Formula  Symmetry  System  Functional  Remark  Orientationally averaged effective hole mass (harmonic average) [m_0]
rhombohedral gold aluminum sulfide (AuAlS2)  R3m  -  TASK  -  0.635
triclinic C4H8N10O8  P-1  biaxially strained by -1.5% in the (001) plane  r2SCAN  doubtful  7.398